Computed values

1. dhcp cobalt, (0001) slab, thickness t = 4.0 Å: MACE-MPA-0 (machine-learned potential) surface energy 2.22 J/m² [lab value: Co (Fm-3m): mean surface energy = 2.282 J/m² (high temperature, near melting point)]
2. L12 TiCo3 in Pm-3m, (111) surface, 10.2 Å film: PET-OMat-S (machine-learned potential) surface energy 2.24 J/m²
3. ZrTa2C3 in Immm, (001) surface, 14.5 Å film: PET-OMAD-S (machine-learned potential) surface energy 4.09 J/m²
4. alpha-quartz GeO2 in P3221, (0001) surface, 9.6 Å film: PET-MAD-S 1.6 (machine-learned potential) surface energy 0.66 J/m²